Simulation summary

r²SCAN+rVV10//rev-vdW-DF2 run on Rh(211) surface with a cyclopentadienyl adlayer, periodic surface cell of 1.07 square nanometres (remark: not checked against measurements; a forced packing, past saturation; the slab's lower magnetic state isn't used) finished: ΔEf per adsorbate at 4.7 nm^-2 vs. CH4(g) and H2(g), mean = 5.50 eV
rev-vdW-DF2 run on adlayer of TaCp on Si-terminated TaSi2(10-12), periodic surface cell of 1.53 square nanometres (remark: not checked against measurements; the surface itself rearranges) finished: mean formation energy per adsorbate at 2.0 per nm², against Ta(s), CH4(g) and H2(g) = 3.71 eV, mean formation energy per adsorbate at 2.6 per nm², against Ta(s), CH4(g) and H2(g) = 3.87 eV, mean formation energy per adsorbate at 3.3 per nm², against Ta(s), CH4(g) and H2(g) = 4.10 eV, mean formation energy per adsorbate at 3.9 per nm², against Ta(s), CH4(g) and H2(g) = 4.35 eV
rev-vdW-DF2 run on atomic C adlayer on Si-terminated NiSi2(111), periodic surface cell of 1.15 square nanometres (remark: not checked against measurements) finished: ΔEf per adsorbate at 0.9 nm^-2 vs. CH4(g) and H2(g), mean = 3.18 eV
optB88-vdW//rev-vdW-DF2 run on atomic F adlayer on Al-terminated Al3Ta(110), periodic surface cell of 1.4 square nanometres (remark: not checked against measurements; the surface itself rearranges; lies above a mixture of thinner and denser layers in rev-vdW-DF2; may be far too high, as forms that rebuild the surface were set aside) finished: adsorbate formation energy averaged over the layer, 12.9 nm⁻², with the chemical potential set by F2(g) = -4.43 eV
r²SCAN+rVV10//rev-vdW-DF2 run on an adlayer of acac on Al/Sc-terminated Al3Sc(111), 1.16 nm² cell, acac: acetylacetonate (remark: not checked against measurements; the surface itself rearranges; may be too high, as it was run without spin) finished: average formation energy ΔE_form per adsorbed species at 3.4 adsorbates/nm², with gaseous CH4, H2O and H2 as references = 3.97 eV
rev-vdW-DF2 run on surface-bound OH layer on (010)-oriented ScSi with scandium–silicon termination (unit cell with c < a < b), periodic surface cell of 1.16 square nanometres (remark: not checked against measurements; lies above a mixture of thinner and denser layers in rev-vdW-DF2) finished: ΔEf per adsorbate at 5.2 nm^-2 vs. H2O(g) and H2(g), mean = -1.69 eV
RPBE//rev-vdW-DF2 run on Cp-covered Si-terminated Mo3Si(110), periodic surface cell of 2.03 square nanometres (remark: not checked against measurements) finished: ΔEf per adsorbate at 3.9 nm^-2 vs. CH4(g) and H2(g), mean = 7.27 eV, ΔEf per adsorbate at 4.4 nm^-2 vs. CH4(g) and H2(g), mean = 7.29 eV, ΔEf per adsorbate at 4.9 nm^-2 vs. CH4(g) and H2(g), mean = 7.57 eV, ΔEf per adsorbate at 5.9 nm^-2 vs. CH4(g) and H2(g), mean = 7.95 eV
optB88-vdW//rev-vdW-DF2 run on SiF adlayer on the Pt(111) surface, periodic surface cell of 1.29 square nanometres finished: average formation energy ΔE_form per adsorbed species at 0.8 adsorbates/nm², with gaseous HF, SiH4 and H2 as references = -3.47 eV, average formation energy ΔE_form per adsorbed species at 2.3 adsorbates/nm², with gaseous HF, SiH4 and H2 as references = -3.40 eV, average formation energy ΔE_form per adsorbed species at 4.7 adsorbates/nm², with gaseous HF, SiH4 and H2 as references = -3.29 eV